Calculated properties

HSE06 on r²SCAN geometries gives an In atom (with a share of the trapped electrons; neighbours O at 2.18, 2.19, 2.22 and 2.41 Å; nearest metal Zn at 2.59 Å; 2.67 Å from the defect) at interstitial H (charge -1; as a hydroxyl; nearest metals Zn at 2.4 Å, Zn at 2.4 Å, Ga at 2.6 Å, In at 2.7 Å and Ga at 3.0 Å) in a-In–Ga–Zn–O with cation ratio In:Ga:Zn = 1:3:6 (remark: such values missed their lab check, which had only other elements; a learned potential made the glass; metals trap two of the electrons, and in HSE06 such forms are almost never as stable as charge +1; includes a lasting rearrangement of the glass) a ¹¹⁵In nuclear quadrupole coupling constant (C_Q) of -399 MHz and an asymmetry ηQ of the quadrupole coupling tensor of 0.29. HSE06 on r²SCAN geometries predicts that an In atom (bonded to 5 O; 3.64 Å from the defect) at interstitial H (charge -1; as H on metal; nearest metals Ga at 1.7 Å, In at 1.9 Å, Ga at 3.0 Å, In at 3.2 Å and In at 3.4 Å) in amorphous In-Ga oxide (In:Ga = 2:1) (remark: such values missed their lab check, which had only other elements; a learned potential made the glass; the structure isn't a minimum in HSE06; usually not the lowest form at this charge) has a ¹¹⁵In nuclear quadrupole coupling constant (C_Q) of 258 MHz.